DFT results

With rev-vdW-DF2, we obtain for KBiTe2 [I41/amd, tetragonal] a formation enthalpy of -0.51 eV atom⁻¹.